formula, case, theory, remark, electric quadrupole coupling constant C_Q of the O-17 nucleus [MHz]
"a-InGaZnO₄ (low density, 5.53 g/cc)", "O atom (bonded to 1 In, 1 Ga and 1 Zn; 3.42 Å from the defect) at interstitial H (charge -1; as a hydroxyl; nearest metals Zn at 2.4 Å, Ga at 2.5 Å, In at 2.5 Å, In at 2.8 Å and Ga at 3.2 Å)", LAK on r²SCAN geometries, "such values missed their lab check; a learned potential made the glass; metals trap two of the electrons, and in HSE06 such forms are almost never as stable as charge +1; includes a lasting rearrangement of the glass", -4.60